At the r²SCAN ΔSCF on r²SCAN+rVV10 geometries level, a surface Ta atom (bonded to 5 N, and to Cl of the adsorbate; 0.7 Å below the adsorbate-free surface's top heavy atom; one of 2 alike) beside intact adsorbed MoCl5 on adsorbate-free cubic-phase TaN(100) with structural distortion (0.65 nm⁻² coverage) (remark: its lab check passed, but had no case like this; the thin slab distorts; the surface is metastable, as it has a lower form; may be in another magnetic state; the slab is probably too thin, so it may be 0.4 eV off) shows a Ta 4f7/2 CLS relative to the substrate component of 0.03 eV, an initial-state Ta 4f7/2 chemical shift referenced to the substrate signal of -0.05 eV and a Ta 4f7/2 core-level shift from the substrate line (final-state part only) of 0.08 eV.